Computed values

formula; space group; system; method; remark; result
Ba3Pb5O8; I4mm; -; PBEsol+D3(BJ); -; hole mass (harmonic mean over directions) 1.870 m_e
Mg2AlTaO6; R3; -; DFT (PBEsol); -; bulk modulus 195 GPa
MnRhCoAl; P-43m; -; DFT (PBEsol); -; volume 12.3 Å³ per atom
6H-Ba4Ta2O9; P6_3/m; uniaxial [1-100] strain of +1.2%; r2SCAN meta-GGA; without LO-TO splitting; highest zone-center phonon 800 cm⁻¹